compound, system, functional, remark, "d(Al_ads–Sc_surf), shortest [Å]", d_min(Al_ads-Al_surf) [Å], "d(H_ads–Sc_surf), shortest [Å]", Al–N bond length in the adsorbate [Å], largest C-N bond length inside the adsorbate [Å], largest Al-H bond length inside the adsorbate [Å]
AlH3(N(CH3)3) adsorbed on Al/Sc-terminated Al3Sc(111) precovered with 5.2 I per nm², 1.16 nm² cell, rev-vdW-DF2, "the layer rearranges into a higher form than its reference, and a lower one may exist", 2.73, 3.08, 2.01, 2.06, 1.49, 1.74